Computed values

## tetragonal Pt8Al21 in I4_1/a, (110) face, outermost layer Al, subsurface Al, Al and PtAl
DFT (r2SCAN) results
WF: 4.44 eV